Crystal	Symmetry	Theory	Formation enthalpy [eV/atom]
Mg1 Ni1	Pm-3m, no. 221	r2SCAN meta-GGA	-0.1
Ti3Re2FeO	Fd-3m	r2SCAN meta-GGA	-1.0
Cu3 O11 Ta3 Ti1	R-3c, no. 167	r²SCAN+U	-2.5
delafossite-type CuTaN<sub>2</sub>	-	r²SCAN+rVV10	-0.7